We ran SCAN on a sheet of WCrO6 (remark: doubtful) and found that its E_vac − E_CBM is 8.3 eV. We ran DFT-PBE on an ultrathin sheet of AlBP2 and found that its E_vac − E_CBM is 3.6 eV. When an ultrathin sheet of ZrSSe is calculated with DFT (LDA) (remark: doubtful), the E_vac − E_CBM is 5.4 eV. We ran DFT-PBE on a sheet of WMoTe4 and found that its E_vac − E_CBM is 3.2 eV. We ran PBE+D2 on an ultrathin sheet of CPH6F (remark: doubtful) and found that its E_vac − E_CBM is 2.7 eV. We ran DFT-PBEsol on an ultrathin sheet of ScAsSe2Te (remark: doubtful) and found that its E_vac − E_CBM is 5.1 eV. When a sheet of GaSe (+0.75% biaxial strain in its plane) is calculated with PBEsol+D3, the E_vac − E_CBM is 3.8 eV. When a sheet of Sb4SeTe5 (+2% biaxial strain in its plane) is calculated with PBEsol+SOC, the E_vac − E_CBM is 5.0 eV. We ran revPBE on a sheet of BiSb5Te9 and found that its E_vac − E_CBM is 4.3 eV. When a sheet of In5GaTe2Se4 is calculated with LAK (remark: doubtful), the E_vac − E_CBM is 4.0 eV. We ran HSE06@PBE on an ultrathin sheet of ZrSn2S6 and found that its E_vac − E_CBM is 5.3 eV. When a sheet of PtS2 (+1% biaxial strain in its plane) is calculated with DFT-HSE06, the E_vac − E_CBM is 4.4 eV.